First-principles data

When a defect pair of a substitutional N atom and a substitutional Au atom in diamond cubic Si (charge +1, spin 1/2, about C1 symmetry, nucleus: Si with 4 Si at 2.35 to 2.39 Å, 5.97 Å from the atom with the most spin) is calculated with DD-PBE0 on HSE06 geometries, the net spin on the atom (in its Voronoi cell) is 0.022 electrons.

When a defect pair of H in an interstitial position and antisite Si on the N sublattice in beta-Si3N4 (space group P6_3/m) (charge +1, spin 1/2, on the N site with 3 Si at a mean 1.74 Å, about Cs symmetry, nucleus: Si with 4 N at 1.70 to 1.83 Å, 4.62 Å from the atom with the most spin) is calculated with DD-PBE0 on HSE06 geometries (remark: this charge is never the stable one), the net spin on the atom (in its Voronoi cell) is 0.008 electrons.

We ran r²SCAN on HSE06 geometries on interstitial Ru in monoclinic HfO2 (space group P21/c) (charge +1, spin 1/2, about Ci symmetry, nucleus: Ru with 4 O at 2.06 to 2.07 Å and 2 Hf at 2.52 Å, part of the defect and with the most spin) and found that its net spin on the atom (in its Voronoi cell) is 0.845 electrons.

We ran DD-PBE0 on HSE06 geometries on Mn on Si's site in 4H-SiC (space group P63mc) (4H polytype, charge -1, spin 2, on the quasi-cubic site of Si, about Cs symmetry, nucleus: Mn with 4 C at 2.01 to 2.04 Å, part of the defect and with the most spin) and found that its net spin on the atom (in its Voronoi cell) is 3.692 electrons.

We ran HSE06 hybrid DFT on Sc on Si's site in α-quartz SiO2 (space group P3221) (charge 0, spin 1/2, about C1 symmetry, nucleus: Si with 4 O at 1.59 to 1.63 Å, 4.18 Å from the atom with the most spin) (remark: HSE06, which gave the structure, may spread the hole too far) and found that its net spin on the atom (in its Voronoi cell) is 0.000 electrons, its net p spin on the atom (in its PAW sphere) is -0.001 electrons and its net d spin on the atom (in its PAW sphere) is 0.001 electrons.